Calculated properties

PBEsol run on TbYAl4 in P6/mmm, +1.2% biaxial strain in the (11-20) plane finished: volume per atom = 21 Å³/atom